First-principles data

OFR2 predicts that tetragonal AlMo$_{4}$Nb$_{5}$ (P4/mmm, No. 123) has a density of states within about 0.2 eV of the Fermi level of 0.561 states/eV per atom.
r2SCAN+D3(BJ)-ATM predicts that neutral $\mathrm{Sr_{i}}$ in tetragonal Sc$_{2}$Sr$_{2}$BaO$_{6}$ (I4/mmm, No. 139) (33-atom cell, chemical potentials of the pure elements) has a defect formation energy of 4.73 eV.
HISS predicts that the (110) surface plane of cubic GaRh$_{2}$Mn (Fm$\bar{3}$m, No. 225) (d$_{slab}$ = 4.2 Å) has a work function of 4.60 eV.
HSE predicts that the (100) surface plane of triclinic AuSbS$_{2}$ (P$\bar{1}$, No. 2) (d$_{slab}$ = 10.7 Å) has an ionization energy of 6.18 eV.
HSE gives $\mathrm{Cu_{Pd}}$ in tetragonal RuPdCaGe$_{2}$ (I$\bar{4}$m2, No. 119) (substitution level 1/5) a density of states within about 0.4 eV of the Fermi level of 0.303 states/eV per atom.
HSE predicts that hexagonal Y$_{2}$CN$_{2}$O$_{2}$ (P6$_{3}$/mmc, No. 194) has a calculated widest gap near the Fermi level of 5.188 eV and a calculated gap between filled and empty levels of 5.188 eV.
HSE03 predicts that the (101) surface plane of tetragonal La$_{2}$Sb (P4/nmm, No. 129) (d$_{slab}$ = 16.4 Å) has a density of states within about 0.2 eV of the Fermi level of 1.055 states/eV per atom.
HISS gives $\mathrm{Ti_{Cr}}$ in AlB2-type chromium diboride (P6/mmm, No. 191) (substitution level 1/8) a density of states within about 0.4 eV of the Fermi level of 0.159 states/eV per atom, a spin polarisation near the Fermi level of 13.69 %, a net spin moment of the cell of 16.48 μB and a largest spin moment on one atom of 2.602 μB.
HISS predicts that the (010) surface plane of monoclinic Al$_{2}$Au$_{4}$Sr$_{3}$ (C2/m, No. 12) (d$_{slab}$ = 9.1 Å) has a work function of 3.20 eV.
HSE predicts that Ba substituting for Rb (5-fold site) in RbSO2H (C2/m) (1 in 8) has a calculated widest gap near the Fermi level of 1.815 eV, a calculated gap between filled and empty levels of 1.815 eV, a net spin moment of the cell of 1 μB and a largest spin moment on one atom of 0.354 μB.
HSE predicts that the (11-20) surface of Nb2BAs (P63/mmc) (6.7 Å film) has a calculated band gap of 0.00 eV.
optB88-vdW predicts that tetragonal Zr$_{6}$Hf$_{2}$AsP$_{7}$ (P4/mmm, No. 123) (distant pair) (remark: doubtful: it includes the strain energy of another functional's geometry) has an interaction energy of the pair (negative for attraction) of 0.077 eV.
LDA gives $\mathrm{Ni_{Cu}}$ (next to 4 Cu, 2 Ge and 6 Zn) in monoclinic Zn$_{5}$Cu$_{6}$Ge (P2/m, No. 10) (substitution level 1/12) a density of states within about 0.4 eV of the Fermi level of 0.250 states/eV per atom.
WC predicts that neutral $\mathrm{Zn_{La}}$ in tetragonal GaZn$_{3}$La$_{2}$Ge$_{4}$ (P$\bar{4}$m2, No. 115) (30-atom cell, chemical potentials of the pure elements) (remark: doubtful: it includes the strain energy of another functional's geometry) has a defect formation energy of 3.62 eV.
HISS gives trigonal Zn$_{3}$HgMg$_{2}$Te$_{6}$ (P3m1, No. 156) a calculated widest gap near the Fermi level of 1.677 eV and a calculated gap between filled and empty levels of 1.677 eV.
PBEsol+SOC gives the (100) surface plane of tetragonal AgAu$_{2}$Mn (I$\bar{4}$m2, No. 119) (d$_{slab}$ = 4.0 Å) a work function of 4.68 eV.
HSE gives cubic manganese aluminum (Pm$\bar{3}$m, No. 221) a density of states within about 0.4 eV of the Fermi level of 0.331 states/eV per atom, a spin polarisation near the Fermi level of -56.40 % and a largest spin moment on one atom of 3.915 μB. In the lab, MnAl (τ, P4/mmm) shows an ordered moment of 1.94 μB (for Mn).
PET-MAD-S 1.6 (machine-learned potential) gives a neutral V vacancy in HfZrV4 (F-43m) (24-atom cell, from the pure elements) a defect formation energy of 2.15 eV.
GGA-PBEsol predicts that neutral $\mathrm{V_{Hf}}$ (site 2 of 2) in tetragonal ordered Hf$_{0.75}$Ti$_{0.25}$N (P4/mmm, No. 123) (32-atom simulation cell) has a density of states within about 0.4 eV of the Fermi level of 0.338 states/eV per atom.
HSE06+D3 gives a sheet of triclinic NbS$_{2}$F$_{2}$ (P$\bar{1}$, No. 2) (layer count 1) an ionization energy of 6.22 eV.
GGA-PBEsol gives $\mathrm{Pb_{Zr}}$ in WC-type zirconium monotelluride (substitution level 1/18) a density of states within about 0.4 eV of the Fermi level of 0.347 states/eV per atom.
r2SCAN+D3(BJ) gives the (100) surface plane of orthorhombic MgRb$_{2}$ClBr$_{3}$ (Immm, No. 71) (d$_{slab}$ = 5.0 Å) a calculated band gap of 4.53 eV.
PET-OMAD-S (machine-learned potential) predicts that monoclinic Rh$_{2}$As$_{2}$TeSe (P2$_{1}$, No. 4) has a bulk modulus of 131 GPa.
GGA-PBEsol gives monoclinic In$_{2}$Sr$_{2}$O$_{5}$ (C2/m, No. 12) a lowest optical phonon at the zone centre (negative if imaginary) of 102.2 cm⁻¹.